Simulation summary

formula	system	theory	shortest bond length Ti-N [Å]	longest bond length Ti-N [Å]	bond length Ti-C (to the adsorbate) [Å]
clean (100)-oriented TiN surface	surface Ti atom (bonded to 5 N, and to C of the adsorbate; level with the adsorbate-free surface's top heavy atom; one of 2 alike) beside intact adsorbed thiophene, at a coverage of 0.86/nm²	r2SCAN+rVV10	2.12	2.18	2.27